Computed values

Compound & Symmetry & Case & Theory & Remark & Result & experiment \\
\hline
W3MoS8 & Imm2 & - & r2SCAN+D3(BJ) & doubtful & electron effective mass 0.57 electron masses & - \\
orthorhombic IrTi & Pmma, no. 51 & - & SCAN & doubtful & extinction coefficient at 589 nm 3.038 & - \\
Ga2AlN3 & Cm & - & PBEsol & - & electron effective mass 0.22 electron masses & - \\
triclinic C7H7ClN2O & P-1, no. 2 & - & vdW-DF3-opt2 & doubtful & electron effective mass 2.33 electron masses & - \\
orthorhombic Y2S3 & Fddd, no. 70 & -1% (001) biaxial strain & mBJ & - & calculated band gap 2.55 eV & unstrained Y2S3 (monoclinic, P21/m): band gap 2.58 eV \\
YZrTiNi9 & R3m & - & HSE06 & - & calculated band gap 0.00 eV & - \\
Sc6TeS4 & C2/m & - & BEEF-vdW & - & density of states within about 0.4 eV of the Fermi level 0.629 states/eV per atom & - \\
trigonal Ni3Co5Ru2 & P3m1, no. 156 & - & PET-OMat-S (machine-learned potential) & - & shear modulus (Hill average) 96.64 GPa; Young's modulus (Hill average) 249.8 GPa; elastic constant C11 350.3 GPa; elastic constant C12 150.2 GPa; elastic constant C13 115.9 GPa; elastic constant C33 341.5 GPa & - \\